Computed values

Task: estimate the DFT-HSE06 result for Cd3CaO4 [Cmmm].
Answer: calculated direct band gap 1.558 eV

Q: What does BLYP+D3(BJ) give for Ba4Zn2PNAs2 [Pm]?
A: The calculated direct band gap is 0.682 eV.

Task: estimate the DD-r²SCANH result for La2MgPbO5 [#71].
Answer: calculated direct band gap 3.560 eV

Task: estimate the DFT-HSE06 result for AuAg2CsS2 [#15].
Answer: calculated direct band gap 2.889 eV